Relaxed structures from a DFT study of the etch step (*NH)SiF(CH3)2 + HF(g) → *NH2 + SiF2(CH3)2(g) (HF breaking the last Si-N back bond) on α-cristobalite SiO2(101) with 4.9 single silanols per nm²

They can include metastable forms, forms that only their symmetry keeps from distorting, and reference structures, such as a clean host or a free molecule. Many lattices were held, and may come from another functional. Learned potentials proposed many of the starting structures, and made any amorphous part.

A slab (2 C, 2 F, 23 H, 1 N, 63 O and 33 Si atoms), relaxed in r2SCAN+rVV10 with the first 40 atoms held:
124
Lattice="12.8567 0 0 -2.0524 12.6918 0 0 0 25" pbc="T T F"
H 7.08 2.814 6
H 3.353 5.987 6
H -0.375 9.16 6
H 8.755 12.333 6
H 1.73 0.184 6.474
H 10.859 3.357 6.474
H 7.132 6.53 6.474
H 3.405 9.703 6.474
O 5.86 1.102 7.332
O 2.133 4.275 7.332
O 11.262 7.448 7.332
O 7.535 10.621 7.332
Si 6.589 2.542 7.355
Si 2.862 5.715 7.355
Si -0.866 8.888 7.355
Si 8.264 12.061 7.355
Si 2.254 0.295 7.843
O 9.267 0.518 7.774
Si 11.383 3.467 7.843
O 5.539 3.691 7.774
Si 7.656 6.64 7.843
O 1.812 6.864 7.774
Si 3.929 9.813 7.843
O 10.941 10.037 7.774
O 0 2.816 7.898
O 9.129 5.989 7.898
O 5.402 9.162 7.898
O 1.675 12.335 7.898
Si 5.232 0.017 8.345
O 2.383 1.84 8.29
Si 1.505 3.19 8.345
O 11.512 5.013 8.29
Si 10.634 6.363 8.345
O 7.785 8.186 8.29
Si 6.907 9.536 8.345
O 4.058 11.358 8.29
O 7.806 2.577 8.414
O 4.078 5.75 8.414
O 0.351 8.923 8.414
O 9.481 12.096 8.414
Si 9.11 1.722 8.846
O 10.409 2.679 8.865
Si 5.38 4.893 8.853
O 6.681 5.849 8.865
Si 1.65 8.065 8.856
O 2.953 9.022 8.866
Si 10.774 11.236 8.853
O -0.772 12.186 8.868
O 5.232 0.622 9.845
O 1.545 3.83 9.824
O 10.671 7.014 9.818
O 6.919 10.181 9.824
O 8.935 1.148 10.344
O 10.514 10.661 10.337
O 5.205 4.318 10.355
O 1.463 7.488 10.355
O 0.157 2.109 11.23
O 9.216 5.335 11.207
O 5.481 8.5 11.234
Si 4.608 0.396 11.315
Si 0.891 3.553 11.268
Si 10 6.755 11.255
Si 6.273 9.912 11.273
O 1.78 11.671 11.372
O -0.16 4.732 11.605
O 8.975 7.95 11.597
O 5.248 11.11 11.645
O 3.606 1.611 11.669
Si 9.455 1.37 11.861
Si 5.698 4.532 11.885
Si 1.936 7.674 11.895
Si 11.049 10.814 11.858
O -0.342 10.148 11.951
O 10.918 0.746 12.094
O 7.169 3.914 12.132
O 3.417 7.07 12.121
O 9.565 2.933 12.248
O 5.81 6.096 12.267
O 2.037 9.232 12.31
O -1.64 12.37 12.266
O 5.804 0.433 12.413
Si 12.471 1.076 12.366
O 2.051 3.601 12.397
Si 8.717 4.303 12.358
O 11.162 6.749 12.38
Si 4.957 7.465 12.375
O 7.434 9.932 12.392
Si 1.146 10.581 12.4
Si -0.385 5.87 12.74
O 8.399 0.598 12.808
Si 3.378 2.765 12.788
O 4.661 3.749 12.848
O 0.898 6.851 12.828
Si 8.744 9.057 12.766
O 10.026 10.04 12.844
Si 5.093 12.276 12.752
O -0.168 1.772 13.825
O 8.943 4.995 13.819
O 5.15 8.158 13.837
O 1.058 11.151 13.905
H 9.855 4.969 14.149
H 0.715 1.676 14.209
O 3.036 2.129 14.243
O -0.754 5.153 14.157
H 6.059 8.191 14.171
O 8.383 8.297 14.157
H -0.379 4.278 14.318
H 8.701 7.391 14.259
H 4.701 10.594 14.322
N 4.948 11.584 14.324
H 1.754 11.667 14.327
H 3.679 1.556 14.677
H 6.953 2.049 14.768
H 6.652 11.372 14.855
F 7.489 11.278 15.294
F 4.823 0.097 15.421
H 8.299 1.397 15.711
C 7.21 1.484 15.669
Si 4.373 12.511 15.674
H 6.878 2.066 16.533
H 3.986 10.567 17.118
C 4.499 11.528 17.22
H 5.55 11.328 17.447
H 4.056 12.059 18.066
